## CsAlCr2Se4 (F222)
DFT (PBE) results
density: 3.74 g/cm³
energy above competing phases: 101 meV/atom
cohesive energy: 3.56 eV/atom